DFT results

In₉Mn₂ in P2₁/c, #14
functional: DFT-r2SCAN
net moment: 0.00 μB per atom

Cu₃YCs₂F₁₂ in C2/m, #12
functional: DFT-r2SCAN
net moment: 0.11 μB per atom